DFT results

DFT (r2SCAN) gives Hf$_{3}$NbGa$_{2}$ in #65 an average net Bader charge per Hf atom of 0.96 e, an average net Bader charge per Nb atom of -0.30 e and an average net Bader charge per Ga atom of -1.29 e. r²SCAN+rVV10 gives TaRuS$_{4}$ in #38 an average net Bader charge per Ru atom of 0.59 e, an average net Bader charge per Ta atom of 1.95 e and an average net Bader charge per S atom of -0.64 e. DFT (r2SCAN) gives BaPdSi in #198 an average net Bader charge per Ba atom of 1.24 e, an average net Bader charge per Pd atom of -1.16 e and an average net Bader charge per Si atom of -0.09 e. DFT (r2SCAN) predicts that Ruddlesden-Popper Sr2HfO4 in I4/mmm has an average net Bader charge per Sr atom of 1.60 e, an average net Bader charge per Hf atom of 2.65 e and an average net Bader charge per O atom of -1.46 e. r²SCAN+rVV10 gives C$_{5}$H$_{6}$LiN$_{3}$O$_{3}$ in #14 an average net Bader charge per Li atom of 0.91 e, an average net Bader charge per C atom of 0.91 e, an average net Bader charge per O atom of -1.30 e, an average net Bader charge per N atom of -1.31 e and an average net Bader charge per H atom of 0.40 e. DFT (r2SCAN) gives KScSnF$_{6}$ in #143 an average net Bader charge per K atom of 0.91 e, an average net Bader charge per Sc atom of 2.23 e, an average net Bader charge per Sn atom of 1.63 e and an average net Bader charge per F atom of -0.80 e. DFT (r2SCAN) predicts that Mn$_{2}$PdPt$_{5}$ in #55 has an average net Bader charge per Mn atom of 1.10 e, an average net Bader charge per Pd atom of -0.13 e and an average net Bader charge per Pt atom of -0.42 e. DFT (r2SCAN) predicts that LaPd$_{5}$Sb$_{2}$ in #71 has an average net Bader charge per La atom of 1.67 e, an average net Bader charge per Pd atom of -0.43 e and an average net Bader charge per Sb atom of 0.24 e. r²SCAN+rVV10 predicts that Rb$_{2}$GeTeSeS in #12 has an average net Bader charge per Rb atom of 0.81 e, an average net Bader charge per Ge atom of 1.02 e, an average net Bader charge per Te atom of -0.73 e, an average net Bader charge per Se atom of -0.96 e and an average net Bader charge per S atom of -0.95 e. r²SCAN+rVV10 gives LaSbS$_{2}$Br$_{2}$ in #14 an average net Bader charge per La atom of 2.00 e, an average net Bader charge per Sb atom of 1.31 e, an average net Bader charge per S atom of -0.96 e and an average net Bader charge per Br atom of -0.69 e. r²SCAN+rVV10 predicts that AgI in #186 has an average net Bader charge per Ag atom of 0.31 e and an average net Bader charge per I atom of -0.31 e. DFT (r2SCAN) predicts that Al2S3 in Fddd has an average net Bader charge per Al atom of 2.37 e and an average net Bader charge per S atom of -1.58 e. DFT (r2SCAN) predicts that Sc2FeGa in P4/mmm has an average net Bader charge per Sc atom of 1.39 e, an average net Bader charge per Fe atom of -1.44 e and an average net Bader charge per Ga atom of -1.34 e. DFT (r2SCAN) gives Gd$_{2}$In in #194 an average net Bader charge per Gd atom of 0.99 e and an average net Bader charge per In atom of -1.98 e. r²SCAN+U gives CoRuF$_{5}$ in #15 an average net Bader charge per Co atom of 1.60 e, an average net Bader charge per Ru atom of 1.84 e and an average net Bader charge per F atom of -0.69 e. DFT (r2SCAN) predicts that Y11Rh4Ga9 in Cmmm has an average net Bader charge per Y atom of 1.52 e, an average net Bader charge per Rh atom of -1.63 e and an average net Bader charge per Ga atom of -1.13 e. r²SCAN+U gives Li$_{4}$TiF$_{7}$ in #44 an average net Bader charge per Li atom of 0.91 e, an average net Bader charge per Ti atom of 2.23 e and an average net Bader charge per F atom of -0.84 e. DFT (r2SCAN) predicts that BaSrAl4 in F-43m has an average net Bader charge per Ba atom of 0.95 e, an average net Bader charge per Sr atom of 1.23 e and an average net Bader charge per Al atom of -0.55 e. DFT (r2SCAN) predicts that Ba$_{6}$RhAu$_{2}$S in #146 has an average net Bader charge per Ba atom of 1.09 e, an average net Bader charge per Rh atom of -1.89 e, an average net Bader charge per Au atom of -1.56 e and an average net Bader charge per S atom of -1.54 e. DFT (r2SCAN) predicts that V$_{2}$Ni$_{3}$B$_{2}$ in #65 has an average net Bader charge per V atom of 1.26 e, an average net Bader charge per Ni atom of -0.26 e and an average net Bader charge per B atom of -0.87 e. DFT (r2SCAN) gives Sc$_{3}$ZrRh in #12 an average net Bader charge per Sc atom of 1.16 e, an average net Bader charge per Zr atom of -0.94 e and an average net Bader charge per Rh atom of -2.44 e. DFT (r2SCAN) gives Ba$_{6}$AuIn in #148 an average net Bader charge per Ba atom of 0.74 e, an average net Bader charge per Au atom of -2.17 e and an average net Bader charge per In atom of -2.19 e. DFT (r2SCAN) predicts that K2Sn(OH)6 in R-3 has an average net Bader charge per K atom of 0.87 e, an average net Bader charge per Sn atom of 2.58 e, an average net Bader charge per O atom of -1.31 e and an average net Bader charge per H atom of 0.59 e. r²SCAN+rVV10 gives Rb$_{6}$AlAs$_{3}$ in #11 an average net Bader charge per Rb atom of 0.71 e, an average net Bader charge per Al atom of 1.73 e and an average net Bader charge per As atom of -1.99 e. DFT (r2SCAN) predicts that Sc$_{2}$NH$_{2}$ in #164 has an average net Bader charge per Sc atom of 1.74 e, an average net Bader charge per N atom of -1.93 e and an average net Bader charge per H atom of -0.77 e. DFT (r2SCAN) predicts that RhPd3 in Pm-3m has an average net Bader charge per Rh atom of 0.10 e and an average net Bader charge per Pd atom of -0.03 e. DFT (r2SCAN) predicts that Fr$_{2}$HfTe$_{3}$O$_{12}$ in #166 has an average net Bader charge per Fr atom of 0.93 e, an average net Bader charge per Hf atom of 2.77 e, an average net Bader charge per Te atom of 3.51 e and an average net Bader charge per O atom of -1.26 e. DFT (r2SCAN) gives Cu$_{12}$Zn$_{3}$Ga in #123 an average net Bader charge per Cu atom of -0.08 e, an average net Bader charge per Zn atom of 0.23 e and an average net Bader charge per Ga atom of 0.25 e. r²SCAN+rVV10 gives C$_{12}$H$_{8}$Br$_{2}$CoN$_{4}$ in #58 an average net Bader charge per Co atom of 1.18 e, an average net Bader charge per C atom of 0.36 e, an average net Bader charge per N atom of -1.30 e, an average net Bader charge per H atom of 0.11 e and an average net Bader charge per Br atom of -0.61 e. DFT (r2SCAN) predicts that Ba$_{4}$Sr$_{5}$ in #193 has an average net Bader charge per Ba atom of 0.36 e and an average net Bader charge per Sr atom of -0.27 e. r²SCAN+U predicts that Tl2Co(H2P2O7)2·2H2O in P-1 has an average net Bader charge per Tl atom of 0.88 e, an average net Bader charge per Co atom of 1.51 e, an average net Bader charge per H atom of 0.66 e, an average net Bader charge per P atom of 3.87 e and an average net Bader charge per O atom of -1.50 e. DFT (r2SCAN) predicts that Tm$_{3}$Cu$_{4}$Sn$_{4}$ in #71 has an average net Bader charge per Tm atom of 1.56 e, an average net Bader charge per Cu atom of -0.37 e and an average net Bader charge per Sn atom of -0.80 e.